* SiC (P-4m2), -1% biaxial strain in the (001) plane: LDA computed band gap 0.00 eV; vs experiment: unstrained SiC (6H, P63mc): band gap 2.9 eV (298 K)